Calculated properties

Task: estimate the DFT (r2SCAN) result for the Zr$_3$Cu$_4$Ge$_2$(11$\bar{2}$0) surface [P$\bar{6}$2m] (terminated by 2 Cu, with CuGe$_2$ beneath).
Answer: E$_{vac}$ − E$_F$ 4.55 eV